Simulation summary

| Crystal | Space group | Theory | Mixing energy relative to MnFePt3Ni3 and MnFePd3Ni3 in the Pmmm structure [meV per atom] |
|---|---|---|---|
| MnFePd2PtNi3 | Pmmm | PET-OMat-S (machine-learned potential) | 8.929 |